Simulation summary

Compound	System	Method	Remark	Result
wurtzite AlN with Zn on 12.5% of the cation sites and W on 4.17% of the cation sites	stress-free, one quasi-random Al40Zn6W2N48 cell, single domain	r2SCAN+rVV10	not checked against measurements	e33 piezoelectric coefficient 1.57 C/m²; e31 piezoelectric coefficient -0.56 C/m²; e15 piezoelectric coefficient -0.29 C/m²; effective e$_{31}$ of a clamped film -1.09 C/m²
wz-AlN with a cation-site Sc concentration of 8.33%	(0001) thin film under 0% biaxial strain, one quasirandom Al$_{44}$Sc$_4$N$_{48}$ supercell, monodomain state	r2SCAN+rVV10	not checked against measurements	e33 piezoelectric coefficient 1.75 C/m²; e31 piezoelectric coefficient -0.64 C/m²; e15 piezoelectric coefficient -0.30 C/m²; effective e$_{31}$ of a clamped film -1.27 C/m²
wurtzite GaN with Lu on 8.33% of the cation sites	(0001) film at +2% biaxial strain, one quasi-random Ga44Lu4N48 cell, single domain	DFT-r2SCAN	not checked against measurements	e33 piezoelectric coefficient 1.32 C/m²; e31 piezoelectric coefficient -0.29 C/m²; e15 piezoelectric coefficient -0.16 C/m²; effective e$_{31}$ of a clamped film -0.71 C/m²
Lu,Nb-codoped polar orthorhombic ZrO$_2$ (Pca2₁) with 12.5% Lu and 12.5% Nb on the cation sites	stress-free, one Zr$_{24}$Lu$_4$Nb$_4$O$_{64}$ SQS, monodomain, 1 = long axis, 3 = polarization direction with fluorite as the nonpolar reference	r2SCAN+rVV10	not checked against measurements	e33 piezoelectric coefficient -1.78 C/m²; e31 piezoelectric coefficient -2.17 C/m²; e32 piezoelectric coefficient -2.05 C/m²; e15 piezoelectric coefficient -0.33 C/m²; e24 piezoelectric coefficient 0.81 C/m²
polar orthorhombic (Pca21) ZrO2 with Sr on 6.25% of the cation sites and compensating vacancies on 3.12% of the O sites	(001) film at +2% biaxial strain, one quasi-random Zr30Sr2O62 cell, single domain, axis 1 the long one and 3 along the polarization as counted from fluorite	DFT (LDA)	not checked against measurements	e33 piezoelectric coefficient -2.14 C/m²; e31 piezoelectric coefficient -1.73 C/m²; e32 piezoelectric coefficient -2.04 C/m²; e15 piezoelectric coefficient -0.42 C/m²; e24 piezoelectric coefficient 0.49 C/m²
wz-GaN with a cation-site In concentration of 8.33%	(0001) thin film under +3% biaxial strain, one quasirandom Ga$_{44}$In$_4$N$_{48}$ supercell, monodomain state	DFT-PBEsol	not checked against measurements	e33 piezoelectric coefficient 1.17 C/m²; e31 piezoelectric coefficient -0.16 C/m²; e15 piezoelectric coefficient -0.15 C/m²; effective e$_{31}$ of a clamped film -0.47 C/m²
wz-GaN:Mg,Ta with 16.7% Mg and 8.33% Ta as percentages of all cation sites	zero stress, one Ga$_{36}$Mg$_8$Ta$_4$N$_{48}$ special quasirandom structure (SQS), single-domain	r2SCAN+rVV10	not checked against measurements	e33 piezoelectric coefficient 1.06 C/m²; e31 piezoelectric coefficient -0.41 C/m²; e15 piezoelectric coefficient -0.27 C/m²; effective e$_{31}$ of a clamped film -0.76 C/m²
wurtzite AlN with Sc on 33.3% of the cation sites, with the dopants confined to every second basal plane	stress-free, Al32Sc16N48 cell, single domain	DFT-HSE06	-	e33 piezoelectric coefficient 1.97 C/m²; e31 piezoelectric coefficient -0.62 C/m²; e15 piezoelectric coefficient -0.29 C/m²; effective e$_{31}$ of a clamped film -1.71 C/m²